Computed values

gas-phase reaction Co(CO)2(NO)(NCMe) → Co(CO)(NO)(NCMe) + CO, NCMe: acetonitrile / a collision-limit estimate on r²SCAN-D4//PBE0-D3(BJ) (remark: not checked against measurements; the functionals disagree widely; the program warned about an electronic state) / log10 of the upper limit to the high-pressure-limit rate constant (s⁻¹) at 200 °C 0.4 / log10 of the upper limit to the high-pressure-limit rate constant (s⁻¹) at 300 °C 3.6 / log10 of the upper limit to the high-pressure-limit rate constant (s⁻¹) at 400 °C 5.8
bare copper(111), triethylaluminium adsorbed, supercell area 0.88 nm², p_gas = 10 Pa / transition-state theory on rev-vdW-DF2//r²SCAN+rVV10 (remark: this method missed its lab check on desorption; crowded by its periodic images) / log10 θ_mol,eq (fractional, non-reactive) at 250 °C -4.6
monolayer ZrS2 on a polar monolayer of α-In2Se3-type Ga2Se3, 1×1 on 1×1 cells, the polar layer strained to fit, the polar layer's dipole away from ZrS2, which lies on its sixfold side / r²SCAN+rVV10 (remark: not checked against measurements) / energy of the ZrS2 valence-band top with respect to the polar layer's valence-band top -0.655 eV / E_VBM(ZrS2) − E_vac(below the polar layer) -5.452 eV / conduction band discontinuity, E_c(ZrS2) − E_c(polar layer) -0.532 eV / ZrS2 conduction band edge position versus the vacuum level outside the polar layer's bottom surface -3.936 eV
decomposition of adsorbed CCHCHCHCO to adsorbed CHCHCHC and adsorbed CO on the Rh(211) surface / r²SCAN+rVV10//rev-vdW-DF2 (remark: not checked against measurements; the slab's lower magnetic state isn't used) / surface reaction energy ΔE, each adsorbate in its own cell -0.61 eV
Si-doped InGaZnO4 (R3m, 6.25% of Zn sites, 7.7×10²⁰ cm⁻³), crystalline, Ga and Zn in distinct layers, ordered neutral dopants, lattice constants fixed at pristine r2SCAN values, dopant site symmetry m, SOC neglected / TASK on r²SCAN geometries (remark: not checked against measurements) / free-electron count per dopant 2
Al2O3(0001) (α phase, clean surface), ordered monolayer of the sulfonic acid C8H18O3S (R-SO3H → RSO3* + H*, R = octyl, H* on a surface anion), surface density 5.11 molecules per nm², 1 in each cell / BEEF-vdW on rev-vdW-DF2 geometries (remark: this kind of calculation missed its lab check; such changes were mostly too negative) / ΔWF upon coating (vacuum-level offset, band bending not included) -2.01 eV
[In(C2H7NO)(H2O)4]³⁺(aq) ⇌ [In(C2H7NO)(OH)(H2O)3]²⁺(aq) + H⁺(aq), ligand, in any protonation state: ethanolamine / ωB97M-V/SMD//B3LYP-D4 with 12 explicit outer waters (remark: this method missed its lab check; the method's mean absolute error on like measurements is 1.6 log units; a structure keeps a stray imaginary mode; a species may have a lower form) / pK_a at 25 °C 2.8 / standard-state reaction Gibbs free energy (25 °C) 15.8 kJ mol⁻¹
gaseous Ru(tBu-dad), name: (1,4-di-tert-butyl-1,4-diazabutadiene)ruthenium / ωB97M-V//ωB97X-D3(BJ) (remark: not checked against measurements) / anion VDE 0.50 eV
Mo((CH3)3CN)2(N(CH3)2)2 adsorbed on Mo(110) precovered with 3.4 C2H5 per nm², 1.75 nm² of surface per periodic cell / optB88-vdW//rev-vdW-DF2 (remark: the same calculation in rev-vdW-DF2 missed its lab check on clean surfaces; the layer rearranges into a higher form than its reference, and a lower one may exist) / adsorption energy, with more negative values meaning stronger binding -2.59 eV / change in adsorption energy relative to the clean surface (positive = weaker binding) 2.10 eV
amorphous SiO2 with 4.1 OH per nm², bis(cyclopentadienyl)ruthenium adsorbed on a full inhibitor layer of (dimethylamino)trimethylsilane (bound by SiMe3(NMe2) + H* → SiC3H9* + C2H7N; 2.8 per nm²), 1.45 nm² cell / rev-vdW-DF2//r²SCAN+rVV10 (remark: not checked against measurements; one patch of a glass that a learned potential made; the slab has a lower form) / energy change on adsorption of the intact molecule (negative if bound) -0.45 eV
a-InGaZnO (In:Ga:Zn = 4:2:3), O atom (bonded to 1 In, 1 Ga and 1 Zn; 2.75 Å from the defect) at an O vacancy (charge +2; the missing O was bonded to 2 In, 1 Ga and 1 Zn; nearest metals Zn at 2.0 Å, In at 2.3 Å, In at 2.4 Å, Ga at 2.5 Å and Ga at 2.7 Å) / LAK on r²SCAN geometries (remark: such values missed their lab check; a learned potential made the glass) / ¹⁷O quadrupolar coupling constant C_Q 4.60 MHz
amorphous InGaZnO4 of low density (5.24 g/cm³), In atom (neighbours O at 2.13, 2.14, 2.15 and 2.33 Å; nearest metal Ga at 3.05 Å; 3.02 Å from the defect) with the most spin in its sphere at an O vacancy holding two H (charge +1; as one H on metal and a hydroxyl; the missing O was bonded to 1 In, 1 Ga and 1 Zn; nearest metals Ga at 1.7 Å, Zn at 2.0 Å, Zn at 2.9 Å, In at 3.0 Å and In at 3.6 Å) / LAK on r²SCAN geometries (remark: not checked against measurements; a learned potential made the glass; the isotropic part lacks core polarization) / isotropic ¹¹⁵In HFCC 5057 MHz / principal ¹¹⁵In hyperfine coupling constant of least magnitude 4984 MHz / ¹¹⁵In hyperfine coupling tensor principal component (intermediate in magnitude) 4993 MHz / largest-magnitude principal value of the ¹¹⁵In hyperfine tensor 5193 MHz